First-principles data

A Zr atom (bonded to 6 O at 1.99 to 2.20 Å; 2.4 Å from the defect's centre; 3.8 Å into the orthorhombic Hf0.5Zr0.5O2 from the interface) at an O vacancy (charge +2; 3.0 Å into the orthorhombic Hf0.5Zr0.5O2 from the interface) in a stack of amorphous SiO2 with an orthorhombic Hf0.5Zr0.5O2(100) overlayer was studied in HSE06 ΔSCF (remark: atoms' shifts narrowly missed their lab check; one small model of the interface; the alloy is an ordered stand-in), where its core-level Zr 3d binding-energy shift (relative to the mean line inside the orthorhombic Hf0.5Zr0.5O2 without the defect) equals 0.34 eV.
The V_O–Ga_Zr center in m-zirconium oxide (charge +1, on the O site with 3 Zr at 2.05 to 2.16 Å, atom: Zr with 6 O at 2.04 to 2.24 Å, 2.2 Å from the defect) was studied in HSE06 ΔSCF on r2SCAN geometries (remark: such values missed their lab check, which had only other elements), where its Zr 3d BE shift vs. pristine crystal equals 0.39 eV.
C on O's site next to interstitial H in HfZrO4 (Pc) (polar orthorhombic phase, Hf and Zr in alternate (001) planes, charge +1, on the O site with 2 Zr at 2.04 to 2.16 Å and 1 Hf at 2.13 Å, atom: Zr with 6 O at 2.03 to 2.27 Å and 1 C at 2.12 Å, 2.1 Å from the defect) was studied in PBEsol ΔSCF on r2SCAN geometries (remark: such values missed their lab check, which had only other elements), where its Zr 3d BE shift vs. pristine crystal equals -0.74 eV.
Within HSE06 ΔSCF, a Zr atom (bonded to 8 O at 2.06 to 2.57 Å; 2.3 Å into the amorphous ZrO2 from the interface) in a stack of amorphous ZrO2/amorphous Al2O3 heterostructure (remark: atoms' shifts narrowly missed their lab check; one small model of the interface) is found to have a Zr 3d core-level shift with respect to the mean binding energy in the a-ZrO2 interior of 0.39 eV.